First-principles data

## PdTi2Zn [P4/mmm, No. 123], +2% equibiaxial strain in (001)
PBE results
atomic volume: 15.9 Å^3/atom